DFT results

Within GGA-PBEsol, sulvanite-type copper tantalum selenide (+1.6% [111] uniaxial strain) is found to have an orientationally averaged effective hole mass (harmonic average) of 0.607 m0, a total energy per atom referenced to zero strain of 0.896 meV per atom and a uniaxial tensile stress (negative in compression) of 0.826 GPa.